Computed values

rock-salt ScSb (Fm-3m), at 3 GPa | DFT (LDA) | density of states within about 0.2 eV of the Fermi level: 0.183 states/eV per atom | mean Fermi velocity: 7.208 10⁵ m/s